detailed balance with unit sticking on RPBE//rev-vdW-DF2 predicts that cyclo-C(CH₂CH₃)CH₂CH₂CHCHCH_ads at the Ru(10-11) surface (remark: the same calculation in rev-vdW-DF2 missed its lab check on binding energies) has a desorption rate constant at 200 °C, log10(k/s⁻¹) of 9.6, a desorption rate constant at 300 °C, log10(k/s⁻¹) of 11.2 and a desorption rate constant at 400 °C, log10(k/s⁻¹) of 12.3.
detailed balance with unit sticking on optB88-vdW//rev-vdW-DF2 predicts that AlH₂(CH₃) adsorbed on the (110) facet of Al₃Ta with Al as the terminating layer (remark: the same calculation in rev-vdW-DF2 missed its lab check on binding energies) has a desorption rate constant at 200 °C, log10(k/s⁻¹) of -4.1, a desorption rate constant at 300 °C, log10(k/s⁻¹) of -0.4 and a desorption rate constant at 400 °C, log10(k/s⁻¹) of 2.3.
detailed balance with unit sticking on optB88-vdW//rev-vdW-DF2 predicts that Hhfac adsorbed on Ir(111) (Hhfac: hexafluoroacetylacetone (enol)) (remark: the same calculation in rev-vdW-DF2 missed its lab check on binding energies) has a desorption rate constant at 200 °C, log10(k/s⁻¹) of 1.6, a desorption rate constant at 300 °C, log10(k/s⁻¹) of 4.8 and a desorption rate constant at 400 °C, log10(k/s⁻¹) of 6.9.
detailed balance with unit sticking on optB88-vdW//rev-vdW-DF2 predicts that PhEt adsorbed on Mo(321) (PhEt: ethylbenzene) (remark: the same calculation in rev-vdW-DF2 missed its lab check on binding energies) has a desorption rate constant at 200 °C, log10(k/s⁻¹) of -7.8, a desorption rate constant at 300 °C, log10(k/s⁻¹) of -3.2 and a desorption rate constant at 400 °C, log10(k/s⁻¹) of 0.0.
detailed balance with unit sticking on rev-vdW-DF2 gives O₂ adsorbed on the Al/Ir-terminated IrAl(110) surface (remark: this method missed its lab check on binding energies; some starts fell apart, so it may be short-lived) a desorption rate constant at 200 °C, log10(k/s⁻¹) of 3.2, a desorption rate constant at 300 °C, log10(k/s⁻¹) of 5.5 and a desorption rate constant at 400 °C, log10(k/s⁻¹) of 7.1.
detailed balance with unit sticking on r²SCAN+rVV10//rev-vdW-DF2 predicts that CH₄ adsorbed on Al-terminated γ-TiAl(110) (remark: the same calculation in rev-vdW-DF2 missed its lab check on binding energies; the slab's lower magnetic state isn't used) has a desorption rate constant at 200 °C, log10(k/s⁻¹) of 11.5, a desorption rate constant at 300 °C, log10(k/s⁻¹) of 11.6 and a desorption rate constant at 400 °C, log10(k/s⁻¹) of 11.5.
detailed balance with unit sticking on RPBE//rev-vdW-DF2 gives cyclo[CH2CH2CH2CHCH] adsorbed on N-terminated ε-TaN(10-11) (remark: the same calculation in rev-vdW-DF2 missed its lab check on binding energies) a desorption rate constant at 200 °C, log10(k/s⁻¹) of 11.0, a desorption rate constant at 300 °C, log10(k/s⁻¹) of 12.2 and a desorption rate constant at 400 °C, log10(k/s⁻¹) of 13.1.
detailed balance with unit sticking on RPBE//rev-vdW-DF2 gives adsorbed MoCl₄ on silicon-terminated MoSi₂(10-11) (hexagonal polymorph) (remark: the same calculation in rev-vdW-DF2 missed its lab check on binding energies; the surface itself rearranges; some starts fell apart, so it may be short-lived) a desorption rate constant at 200 °C, log10(k/s⁻¹) of 10.8, a desorption rate constant at 300 °C, log10(k/s⁻¹) of 12.1 and a desorption rate constant at 400 °C, log10(k/s⁻¹) of 12.9.
detailed balance with unit sticking on r²SCAN+rVV10//rev-vdW-DF2 gives SiH₄ on (010)-oriented NiSi with a mixed Ni/Si terminating layer (crystal axes chosen so that b < a < c) (remark: the same calculation in rev-vdW-DF2 missed its lab check on binding energies; some starts fell apart, so it may be short-lived) a desorption rate constant at 200 °C, log10(k/s⁻¹) of 5.8, a desorption rate constant at 300 °C, log10(k/s⁻¹) of 7.6 and a desorption rate constant at 400 °C, log10(k/s⁻¹) of 8.8.
detailed balance with unit sticking on rev-vdW-DF2 predicts that a Si(CH₃)₃(N(C(CH₃)(NCH₃))(CH₃)) surface species on the Co (0001) facet (remark: this method missed its lab check on binding energies) has a desorption rate constant at 200 °C, log10(k/s⁻¹) of 6.7, a desorption rate constant at 300 °C, log10(k/s⁻¹) of 9.2 and a desorption rate constant at 400 °C, log10(k/s⁻¹) of 11.0.
detailed balance with unit sticking on rev-vdW-DF2 gives AlI adsorbed on the Cu (111) facet (remark: this method missed its lab check on binding energies) a desorption rate constant at 200 °C, log10(k/s⁻¹) of -6.9, a desorption rate constant at 300 °C, log10(k/s⁻¹) of -2.9 and a desorption rate constant at 400 °C, log10(k/s⁻¹) of -0.2.
detailed balance with unit sticking on rev-vdW-DF2 predicts that SiH₂I₂ adsorbed on the (111) facet of NiSi₂ with Si as the terminating layer (remark: this method missed its lab check on binding energies) has a desorption rate constant at 200 °C, log10(k/s⁻¹) of 11.7, a desorption rate constant at 300 °C, log10(k/s⁻¹) of 12.5 and a desorption rate constant at 400 °C, log10(k/s⁻¹) of 13.0.
detailed balance with unit sticking on rev-vdW-DF2 gives Co(iPr-amd)2 adsorbed on Co/Si-terminated CoSi2(110) (iPr-amd: N,N'-diisopropylacetamidinate) (remark: this method missed its lab check on binding energies) a desorption rate constant at 200 °C, log10(k/s⁻¹) of -6.0, a desorption rate constant at 300 °C, log10(k/s⁻¹) of -1.0 and a desorption rate constant at 400 °C, log10(k/s⁻¹) of 2.5.
detailed balance with unit sticking on RPBE//rev-vdW-DF2 gives AlH2F adsorbed on W(110) (remark: the same calculation in rev-vdW-DF2 missed its lab check on binding energies; some starts fell apart, so it may be short-lived) a desorption rate constant at 200 °C, log10(k/s⁻¹) of -13.3, a desorption rate constant at 300 °C, log10(k/s⁻¹) of -8.1 and a desorption rate constant at 400 °C, log10(k/s⁻¹) of -4.5.
detailed balance with unit sticking on rev-vdW-DF2 gives Al(CH₃)ClF adsorbed on the (110) facet of Al₃Ti with Al as the terminating layer (remark: this method missed its lab check on binding energies) a desorption rate constant at 200 °C, log10(k/s⁻¹) of -1.1, a desorption rate constant at 300 °C, log10(k/s⁻¹) of 2.1 and a desorption rate constant at 400 °C, log10(k/s⁻¹) of 4.3.
detailed balance with unit sticking on RPBE//rev-vdW-DF2 predicts that CH₃C(CH₂)NH₂ adspecies on the Al termination of CuAl₂(001) (theta phase) (remark: the same calculation in rev-vdW-DF2 missed its lab check on binding energies) has a desorption rate constant at 200 °C, log10(k/s⁻¹) of 9.6, a desorption rate constant at 300 °C, log10(k/s⁻¹) of 11.2 and a desorption rate constant at 400 °C, log10(k/s⁻¹) of 12.3.
detailed balance with unit sticking on RPBE//rev-vdW-DF2 predicts that PtF3 adsorbed on Si-terminated PtSi(011) (axes b < a < c) (remark: the same calculation in rev-vdW-DF2 missed its lab check on binding energies; some starts fell apart, so it may be short-lived) has a desorption rate constant at 200 °C, log10(k/s⁻¹) of -27.8, a desorption rate constant at 300 °C, log10(k/s⁻¹) of -19.9 and a desorption rate constant at 400 °C, log10(k/s⁻¹) of -14.4.
detailed balance with unit sticking on optB88-vdW//rev-vdW-DF2 predicts that C₂H₂ adsorbed on the (10-12) facet of TaSi₂ with Si as the terminating layer (remark: the same calculation in rev-vdW-DF2 missed its lab check on binding energies) has a desorption rate constant at 200 °C, log10(k/s⁻¹) of -9.4, a desorption rate constant at 300 °C, log10(k/s⁻¹) of -4.8 and a desorption rate constant at 400 °C, log10(k/s⁻¹) of -1.5.
detailed balance with unit sticking on RPBE//rev-vdW-DF2 predicts that Al(CH₃)₂Cl adsorbed on the (100) facet of RuAl with Al as the terminating layer (remark: the same calculation in rev-vdW-DF2 missed its lab check on binding energies) has a desorption rate constant at 200 °C, log10(k/s⁻¹) of 9.9, a desorption rate constant at 300 °C, log10(k/s⁻¹) of 11.4 and a desorption rate constant at 400 °C, log10(k/s⁻¹) of 12.4.
detailed balance with unit sticking on r²SCAN+rVV10//rev-vdW-DF2 gives cyclo[CH2CH2CH2CH2CH2CH2] adsorbed on Si-terminated Mo3Si(110) (remark: the same calculation in rev-vdW-DF2 missed its lab check on binding energies) a desorption rate constant at 200 °C, log10(k/s⁻¹) of 10.0, a desorption rate constant at 300 °C, log10(k/s⁻¹) of 10.9 and a desorption rate constant at 400 °C, log10(k/s⁻¹) of 11.5.
detailed balance with unit sticking on optB88-vdW//rev-vdW-DF2 gives AlCl₃ adsorbed on the Rh (111) facet (remark: the same calculation in rev-vdW-DF2 missed its lab check on binding energies; some starts fell apart, so it may be short-lived) a desorption rate constant at 200 °C, log10(k/s⁻¹) of -5.6, a desorption rate constant at 300 °C, log10(k/s⁻¹) of -1.9 and a desorption rate constant at 400 °C, log10(k/s⁻¹) of 0.7.
detailed balance with unit sticking on rev-vdW-DF2 predicts that SiH₃CH₃ adsorbed on Ni-terminated δ-Ni₂Si(100) (axes b < a < c) (remark: this method missed its lab check on binding energies) has a desorption rate constant at 200 °C, log10(k/s⁻¹) of -2.3, a desorption rate constant at 300 °C, log10(k/s⁻¹) of 0.9 and a desorption rate constant at 400 °C, log10(k/s⁻¹) of 3.1.
detailed balance with unit sticking on rev-vdW-DF2 predicts that Al(N(CH₃)₂)2(2,4-pentanedionate) adsorbed on a (110)-oriented CoAl substrate with a mixed Al/Co terminating layer (acac: acetylacetonate) (remark: this method missed its lab check on binding energies) has a desorption rate constant at 200 °C, log10(k/s⁻¹) of -4.8, a desorption rate constant at 300 °C, log10(k/s⁻¹) of -0.1 and a desorption rate constant at 400 °C, log10(k/s⁻¹) of 3.3.
detailed balance with unit sticking on RPBE//rev-vdW-DF2 predicts that Hacac adsorbed on Sc/Si-terminated ScSi(010) (axes c < a < b) (Hacac: acetylacetone (enol)) (remark: the same calculation in rev-vdW-DF2 missed its lab check on binding energies; the program warned about an electronic state) has a desorption rate constant at 200 °C, log10(k/s⁻¹) of 5.2, a desorption rate constant at 300 °C, log10(k/s⁻¹) of 7.5 and a desorption rate constant at 400 °C, log10(k/s⁻¹) of 9.2.